Computed values

A (011) slab of orthorhombic Be5Ge2Si3N10 in C222 was studied in DFT (r2SCAN), where its surface energy equals 2.54 J/m2.